* C8H10ClN3O (P-1): r2SCAN+rVV10 elastic modulus c24 -0.9 GPa, elastic modulus c25 1.9 GPa, elastic modulus c26 3.0 GPa, elastic modulus c34 2.8 GPa, elastic modulus c35 -3.4 GPa, elastic modulus c36 -0.4 GPa